DFT results

| Crystal | Symmetry | System | Method | Remark | Result | experiment |
|---|---|---|---|---|---|---|
| Be13Si3B6C2 | I-43m | (100) surface | r2SCAN meta-GGA | - | work function 4.9 eV | - |
| MnCuZnP2 | Pm, No. 6 | - | r2SCAN+rVV10 | - | highest magnetic moment on any atom 3.83 μB; saturation magnetization 0.00 T; absolute DOS spin polarization at EF 0.00 %; energy of the lowest non-ferromagnetic order relative to the ferromagnetic state -86 meV per magnetic atom | - |
| CdGa2SnSb4 | I-4, No. 82 | - | r2SCAN+rVV10 | - | G-modulus 26 GPa; elastic modulus (E) 67 GPa | - |
| Li2Sc3P3S | P4/mmm, No. 123 | - | r2SCAN meta-GGA | - | enthalpy of formation -1.6 eV/atom | - |
| 1T'''-MoS2 | - | - | evGW0 from r2SCAN | - | lowest direct quasiparticle bandgap at the evGW₀ level 1.17 eV | - |
| B2O2S | I41/amd, No. 141 | - | r2SCAN+rVV10 | - | volume 19 A^3/atom | - |
| Cu2BeO4 | Pnma, No. 62 | - | HSE06 hybrid DFT | - | calculated E_gap 1.8 eV | - |
| Fe(SCN)2 | C2/m, No. 12 | - | r2SCAN+rVV10 | - | magnetization M 0.0 Bohr magnetons per atom | - |
| CaMn2GeN4 | Pc, No. 7 | - | r2SCAN meta-GGA | the magnetic order is undecided | magnetization M 0.2 Bohr magnetons per atom | - |
| Bi3AsTe3 | P21/m, No. 11 | - | r2SCAN+D4 | - | density 7.86 g/cm^3 | - |
| Mo4C | Pmn21 | - | r2SCAN meta-GGA | - | volume 14 A^3/atom | - |
| Ga2SnVO4 | C2/m, No. 12 | - | r2SCAN+U+rVV10 | - | volume 12 A^3/atom | - |
| SrCuZnF7 | P21/c, No. 14 | - | r2SCAN meta-GGA | - | highest magnetic moment on any atom 1.20 μB; saturation magnetization 0.00 T; energy of the lowest non-ferromagnetic order relative to the ferromagnetic state -4 meV per magnetic atom | - |
| LaPtNbO6 | Pna21, No. 33 | - | r2SCAN meta-GGA | - | magnetization M 0.0 Bohr magnetons per atom | - |
| RuIrO5 | P21/c | - | r2SCAN+rVV10 | - | highest magnetic moment on any atom 0.84 μB; saturation magnetization 0.00 T; absolute DOS spin polarization at EF 0.00 %; energy of the lowest non-ferromagnetic order relative to the ferromagnetic state -75 meV per magnetic atom | - |
| YNiSn3 | Pbcm, No. 57 | - | r2SCAN meta-GGA | - | density 7.41 g/cm^3; signed distance to the hull of all other phases (positive above) 55 meV atom⁻¹; cohesive energy per atom 4.14 eV/atom; density of states at the Fermi energy 0.46 per eV per atom | - |
| Nb2WO5I6 | C2, No. 5 | - | r2SCAN+D4 | - | enthalpy of formation -1.5 eV/atom | - |
| Fe2Rh3Si | R-3m, No. 166 | - | r2SCAN+DMFT at 600 K with a fixed double counting | - | percentage of magnetic-ion-derived states at the poorer edge of the DMFT gap Eg, reported as 0 if Eg is zero or set by a wide band 0.00 %; site-averaged persistent magnetic moment μ_Fe in DMFT 2.57 μB | - |
| In2MoO5 | C2/c, No. 15 | - | r2SCAN+U | - | density 6.94 g/cm^3; signed distance to the hull of all other phases (positive above) 78 meV atom⁻¹ | - |
| LaCmAu2 | Fm-3m, No. 225 | - | r2SCAN meta-GGA | - | density 12.64 g/cm^3; signed distance to the hull of all other phases (positive above) 58 meV atom⁻¹; cohesive energy per atom 4.44 eV/atom; density of states at the Fermi energy 0.65 per eV per atom | - |
| Sn3Se5 | R-3m, No. 166 | - | r2SCAN+rVV10 | - | density 5.97 g/cm^3; signed distance to the hull of all other phases (positive above) 24 meV atom⁻¹; cohesive energy per atom 3.42 eV/atom; density of states at the Fermi energy 0.25 per eV per atom | - |
| La2Mg3N4 | P21/m | - | PET-MAD, harmonic, on a structure that the potential relaxed and DFT didn't | - | lowest Γ-point optical phonon frequency from a machine-learned potential (negative if imaginary) 74 cm⁻¹; ML-potential frequency of the top Gamma-point phonon excluding the LO shift 660 cm⁻¹; minimum phonon frequency over cell-doubling q-points with a machine-learned interatomic potential (negative values denote imaginary frequencies) 51 cm⁻¹; frequency of the most unstable phonon mode with a machine-learned interatomic potential (negative, or 0 if all modes are stable) 0 cm⁻¹; phonon ω_max (MLIP) 662 cm⁻¹; average vibrational frequency calculated with a machine-learned force field 311 cm⁻¹ | - |
| CoPd5Si3 | Amm2, No. 38 | - | r2SCAN meta-GGA | the magnetic order is undecided | highest magnetic moment on any atom 1.63 μB; saturation magnetization 0.00 T; absolute DOS spin polarization at EF 0.00 %; energy of the lowest non-ferromagnetic order relative to the ferromagnetic state -4 meV per magnetic atom | - |
| Y2Cu3As4 | P4mm, No. 99 | - | r2SCAN+rVV10 | - | volume 18 A^3/atom | - |
| CoGa2 | Fm-3m, No. 225 | - | DFT-LDA | - | G-modulus 46 GPa; elastic modulus (E) 125 GPa | - |
| Sc2Te2Se | C2/m, No. 12 | - | r2SCAN+rVV10 | - | calculated E_gap 0.3 eV | - |
| Sc5CS4 | C2/m | - | r2SCAN meta-GGA | - | volume 17 A^3/atom | - |
| CaAg4MgO4 | C2 | - | r2SCAN meta-GGA | - | enthalpy of formation -1.2 eV/atom | - |
| CsMn2TeF3 | I-4m2, No. 119 | - | r2SCAN meta-GGA | - | volume 21 A^3/atom | - |
| TiGeO2 | Cmmm, No. 65 | - | r2SCAN+U | - | density 4.59 g/cm^3; signed distance to the hull of all other phases (positive above) 197 meV atom⁻¹; density of states at the Fermi energy 0.21 per eV per atom | - |
| defect chalcopyrite ZnAl2Se4 | - | - | r2SCAN meta-GGA | - | density 4.27 g/cm^3; signed distance to the hull of all other phases (positive above) -30 meV atom⁻¹; cohesive energy per atom 3.67 eV/atom | density 4.37 g/cm³ (direct experimental density, not x-ray) |
| Ti3NbGe2 | Amm2 | - | r2SCAN meta-GGA | - | volume 16 A^3/atom | - |